DFT results

Formula, Symmetry, System, Theory, Remark, E_f [eV]
hexagonal Hf4AuSnN2, "P-6m2, no. 187", "neutral point defect Hf(Sn), 32-atom supercell, elemental reference states", PBEsol, -, 0.8
monoclinic Sc2GaAlN4, "Pm, no. 6", "neutral point defect Al(i), 32-atom supercell, elemental reference states", SevenNet-l3i5 (machine-learned potential), -, 2.7
cubic NbOsSb, "F-43m, no. 216", "neutral point defect Os(i), 24-atom supercell, elemental reference states", LAK, doubtful: it includes the strain energy of another functional's geometry, 3.8
trigonal TiTa3V8, "P3m1, no. 156", "neutral point defect Va(Ta) (next to 1 Ta, 3 Ti and 12 V), 36-atom supercell, elemental reference states", r²SCAN, -, 5.5